First-principles data

Task: estimate the r2SCAN molecular dynamics result for the recoil ejection of SiF2 from the surface of clean Si(100)-p(2×2) buckled-dimer surface after addition of 5.1 HF per nm² (one run with SiF2 recoiling as a unit at an initial 5.607 eV along the outward normal, bound to the surface by 2 Si–Si bonds, its Si starting 1.37 Å below the uppermost atom, 1.18 nm² supercell at 0 K).
Answer: greatest force pulling the SiF2 back 3.41 eV/Å, rise of the SiF2 at the greatest force 1.08 Å, angle of its flight from the normal (as the SiF2 comes clear) 10 degrees, kinetic energy of its lateral motion (as the SiF2 comes clear) 0.01 eV, kinetic energy of its rotation and vibration (as the SiF2 comes clear) 0.13 eV and kinetic energy of the slab (as the SiF2 comes clear) 1.32 eV